Calculated properties

At the r²SCAN+rVV10 level, C32H28N6NiO4 [P-1] shows a ΔEf of -0.05 eV atom⁻¹.
At the r²SCAN level, Y₂Zn₆In [P-3m1, no. 164] shows a ΔEf of -0.35 eV atom⁻¹.
At the r²SCAN level, PuO(CO₃) [P6₃/mmc, no. 194] shows a ΔEf of -2.43 eV atom⁻¹.
At the r²SCAN level, Zr₂Co₂Ir₂ZnIn [P-4m2, no. 115] shows a ΔEf of -0.51 eV atom⁻¹.
At the r²SCAN level, LaMgCu₂Zn [I-4m2, no. 119] shows a ΔEf of -0.19 eV atom⁻¹.
At the r²SCAN+rVV10 level, YScTe₃ [P2₁/m, no. 11] shows a ΔEf of -1.52 eV atom⁻¹.
According to r²SCAN, La2Ir2Zn [Immm] has a ΔEf of -0.72 eV atom⁻¹.
According to r²SCAN, Mg7Al [P-6m2] has a ΔEf of 0.01 eV atom⁻¹.